formula, space group, theory, remark, excess enthalpy over a mechanical mixture of R3m CdAlAsSe and R3m CdAlSbSe [meV atom⁻¹]
Cd3Al3SbAs2Se3, Cm, HISS, doubtful: it includes the strain energy of another functional's geometry, 0.276